Simulation summary

Q: What does r2SCAN give for a Ga atom (bonded to 4 O; 2.76 Å from the defect) at interstitial H (charge -1; as H on metal; nearest metals In at 1.8 Å, In at 1.9 Å, Zn at 2.6 Å, Ga at 2.8 Å and In at 3.4 Å) in low-density a-InGaZnO4 (ρ = 5.24 g/cm³) (remark: not checked against measurements; a learned potential made the glass; usually not the lowest form at this charge; includes a lasting rearrangement of the glass; without the cell's charged background, about 0.2 eV higher per unit of positive charge; with the core hole its sign may differ)?
A: The initial-state Ga 1s binding-energy shift (relative to its element's mean in the defect-free film) is -0.22 eV and the initial-state Ga 1s binding-energy shift (relative to the same atom without the defect) is -0.18 eV.